Calculated properties

| Compound | Space group | Functional | Remark | Result | measured |
|---|---|---|---|---|---|
| LuO6TaTi | Cc, No. 9 | DFT-PBE | - | density 7.81 g/cm³; energy above competing phases 43 meV/atom; cohesive energy 7.15 eV/atom | - |
| Br2Cs2I5Tl3 | P4/mmm, No. 123 | DD-RSH-CAM with spin-orbit coupling | - | theoretical excess of the least direct gap over the band gap by DD-RSH-CAM 0.00 eV | - |
| InLi2Mn | F-43m, No. 216 | DFT-r2SCAN | - | volume 17.5 Å³ per atom | - |
| CaF6Np | P-6m2, No. 187 | DFT-r2SCAN | the magnetic order is undecided | net moment 0.38 μB per atom | - |
| rock-salt NaCl | Fm-3m | a fit to the RPA's screening (on r²SCAN's bands) | - | inverse range of the screening 1.26 Å⁻¹ | - |
| AsCuF7 | Imma, No. 74 | DFT-r2SCAN | - | largest altermagnetic splitting 0.04 eV; mean altermagnetic splitting 0.005 eV; lead of the best altermagnetic order over the best other 0.0 meV per magnetic atom | - |
| B2Be3O6 | C2, No. 5 | the learned potential PET-MAD, at its own relaxed structure and not DFT's | - | volume, as a learned potential alone relaxes it 6.91 Å³ per atom; formation energy, as a learned potential alone relaxes it -2.742 eV per atom; energy above rivals, as a learned potential alone relaxes it 43 meV per atom | - |
| BaO6Pa2 | P-3m1, No. 164 | DFT-HSE06 | - | theoretical least direct gap 5.03 eV; theoretical band gap with spin-orbit coupling 4.70 eV | - |
| LiOH·3H2O | Cm | r²SCAN+rVV10 | - | density 1.36 g/cm³; energy above competing phases 34 meV/atom; cohesive energy 3.64 eV/atom | - |
| MnRh2 | Pnma | DFT-r2SCAN | - | largest atomic moment 3.68 μB; magnetisation 0.00 T; size of the spin polarisation at Fermi level 0.0 %; lead of parallel spins over the best other order -203 meV per magnetic atom | - |
| LuNbO6Sr2 double perovskite | - | DFT-r2SCAN | - | electronic permittivity by r2SCAN 4.33 | - |
| Fe4MnO8Zn | Cm, No. 8 | r²SCAN+U | the magnetic order is undecided | largest atomic moment 4.02 μB; magnetisation 1.15 T; lead of parallel spins over the best other order -66 meV per magnetic atom | Mn0.5Zn0.5Fe2O4 (alloy, Fd-3m): saturation magnetisation 0.25 T (ceramic) |
| BaTe2 | I4/mcm, No. 140 | AFQMC on the volume (with the RPA's size correction and r²SCAN+rVV10's curve) | - | volume by AFQMC 38.48 Å³ per atom; bulk modulus by AFQMC 33 GPa | - |
| Cu4O5 | C2/m, No. 12 | DFT-r2SCAN | - | density 6.01 g/cm³; energy above competing phases 79 meV/atom; cohesive energy 3.92 eV/atom; states at Fermi level 0.24 per eV per atom | - |
| AlNaNi2O6 | P2/c, No. 13 | r²SCAN+rVV10 | - | density 3.90 g/cm³; energy above competing phases 8 meV/atom; cohesive energy 4.93 eV/atom | - |
| AgF6NiRb | F-43m, No. 216 | r²SCAN+U | - | energy of formation -2.00 eV per atom | - |